We ran DFT-r2SCAN on tetragonal KTaN<sub>2</sub> (No. 122) and found that its atomization energy per atom with SOC is 5.60 eV per atom.
When orthorhombic Y<sub>2</sub>RhAuGa<sub>4</sub> (No. 38) is calculated with DFT-r2SCAN, the average interband contribution to Im(ε) in the 800–2500 nm range is 27.